Computed values

With r2SCAN+rVV10, we obtain for the reaction Hf(NO3)4 → HfN4O12* (with its ring open) at a full inhibitor layer of acetylacetone (enol) (bound by Hacac → C5H7O2* + ½ H2; 2.5 per nm²) on Ru(0001) (clean surface) (1.57 nm² cell) (remark: not checked against measurements; the inhibitors move aside, over an unknown barrier) a ΔE_rxn (separated reactants → adsorbed products) of -3.68 eV.

Calculations on the reaction HfCl4 → HfCl3* + Cl* at a full inhibitor layer of CF3COOH (bound by CF3COOH → C2O2F3* + ½ H2; 6.1 per nm²) on Cu(111) (clean surface) (1.48 nm² cell) with rev-vdW-DF2//r2SCAN+rVV10 (remark: not checked against measurements; the inhibitors move aside, over an unknown barrier) yield a ΔE_rxn (separated reactants → adsorbed products) of 0.10 eV.

Calculations on the reaction CCHCH(O)CCC* → CCCCHO* + CHC* on Mo(110) with r2SCAN+rVV10//rev-vdW-DF2 (remark: not checked against measurements) yield a reaction energy with each species adsorbed separately of -1.13 eV.

Calculations on CH2NC(CH3)NC* → CHNC(CH3)NC* + H* on Ir(111) with optB88-vdW//rev-vdW-DF2 (remark: not checked against measurements) yield a reaction energy with each species adsorbed separately of -0.10 eV.

With rev-vdW-DF2, we obtain for the reaction Ti(HN(CH3)2)Cp(NH)* → TiCp(NH)* + HN(CH3)2* on N/Ti-terminated TiN(100) (remark: this method puts whole depositions too far uphill) a reaction energy with each species adsorbed separately of -0.12 eV.

With rev-vdW-DF2//r2SCAN+rVV10, we obtain for the etch step *Al + *NH2 + HCl(g) → *Al-Cl + NH3(g) (HCl turning NH2 into NH3) on AlN(0001), with NH2 on three in four of the top Al atoms and NH3 on the rest (1.00 nm² cell) (remark: not checked against measurements; the polar slab has an unscreened field) a reaction energy E_rxn (separated reactants to separated products, best of the sites sampled) of -1.05 eV and a ΔE (separated reactants → adsorbed products) of -0.98 eV.

With r2SCAN+rVV10//rev-vdW-DF2, we obtain for the reaction Co(acac)* → Co* + acac* on Co/Si-terminated CoSi(100) (acac: acetylacetonate) (remark: this method puts whole depositions too far uphill; the energy of spin polarization is rev-vdW-DF2's; the slab's lower magnetic state isn't used) a reaction energy with each species adsorbed separately of 0.59 eV.

With RPBE//rev-vdW-DF2, we obtain for the reaction MoBr4* → MoBr3* + Br* on Mo/Si-terminated tetragonal MoSi2(110) (remark: this method puts whole depositions too far uphill) a reaction energy with each species adsorbed separately of 0.20 eV.